First-principles data

## wurtzite AlN (P63mc), O on N's site next to Sc on Al's site, charge 0, spin 1/2, about C1 symmetry, nucleus: Al with 4 N at 1.87 to 1.90 Å, 5.28 Å from the atom with the most spin
PBEsol on HSE06 geometries results
²⁷Al CQ: 1.87 MHz
N↑ − N↓ in the atom's Voronoi cell: 0.012 electrons